Ga4InRh4Li in P4/m, No. 83, (210) face / DFT-r2SCAN (remark: on (210), next to Rh) / DFT-r2SCAN energy of side-by-side H2 dissociation products -0.48 eV
Al2Y2Si2As in R-3m, No. 166, (01-15) face / DFT-r2SCAN / r²SCAN adsorption energy E_ads of molecularly adsorbed NH3 -1.02 eV
Nd11As12Se11 in Pm, No. 6 / DFT-r2SCAN / density ρ 6.73 g/cc / decomposition energy (negative if stable) 30 meV/atom / DOS at E_F 0.06 per eV per atom
TlHf2N3 in P-3m1 / DFT-r2SCAN / atomic volume 14.4 Å³/atom
GaLiCs2As2 in Ibam, No. 72 / HSE06+D3 / formation energy per atom -0.71 eV/atom
Ag2CdGeSe4 in P-42m / r²SCAN+rVV10 / formation energy per atom -0.32 eV/atom
Cu3Ba in R-3m, No. 166 / DFT-r2SCAN / density ρ 6.38 g/cc / crystal binding energy relative to isolated atoms 3.46 eV/atom / DOS at E_F 0.407 per eV per atom
Sr4Bi2O in I4/mmm / r²SCAN+rVV10 / net spin moment 0.00 μ_B/atom
PbGe7Si8S32 in P-4, No. 81 / r²SCANh / formation energy per atom -0.56 eV/atom
VAlO4 in Cmcm, No. 63 / DFT-r2SCAN / self-trapped hole (STH) binding energy 0.15 eV / single-particle level of the hole polaron measured from the VBM 0.80 eV
BiPb2RbSe4 in R3m, No. 160 / r²SCAN+rVV10 / density ρ 6.94 g/cc / decomposition energy (negative if stable) 8 meV/atom / crystal binding energy relative to isolated atoms 3.33 eV/atom
Cu3Ge2Nb2O12 in P1, No. 1 / r²SCAN+U / theoretical band gap E_g 2.15 eV
Ta2Zn2Cd2O9 in P-3c1, No. 165 / DFT-r2SCAN / atomic volume 12.0 Å³/atom
RuSn2Te2 in P21, No. 4 / DFT-HSE06 / theoretical direct gap E_g^dir 1.02 eV / theoretical E_g (with SOC) 0.75 eV
Pb8Cr7SiO32 in P1 / DFT-r2SCAN / elastic shear modulus 20 GPa / modulus of elasticity 50 GPa
SnNi2 in P4/nmm, No. 129, (001) face / the study of adsorption in HSE06 (starting from r²SCAN's structures) / adsorption energy E_ads of H at the HSE06 level 0.14 eV / E_ads of CO (HSE06) -1.18 eV / ΔE_ads(H) − ΔE_ads(CO) (HSE06) 1.33 eV